DFT results

At the r2SCAN meta-GGA level, a (010) slab of Ca₃Ga₂Ge₂ (space group Immm, orthorhombic) (11.1 Å thick layer) shows a surface energy of 1.07 J/m2.

According to HSE06 hybrid DFT, tungsten-site silver (Ag_W) in hP12-B₂W (space group P6₃/mmc, hexagonal) (1 in every 16 substituted) has a density of states within about 0.4 eV of the Fermi level of 0.201 states/eV per atom.

According to GGA-PBEsol, the (010) surface of TiMnSb (space group Pnma) (7.6 Å film) (remark: doubtful) has a density of states within about 0.2 eV of the Fermi level of 0.879 states/eV per atom, a spin polarisation near the Fermi level of -30.23 % and a largest spin moment on one atom of 3.119 μB.

At the r2SCAN meta-GGA level, a neutral strontium antisite on the calcium site (Sr_Ca) (next to 4 Ba, 6 Ca and 2 Sr) in Ba₃Ca₈Sr₃ (space group P1̄, triclinic) (28-atom simulation cell) shows a density of states within about 0.4 eV of the Fermi level of 1.266 states/eV per atom.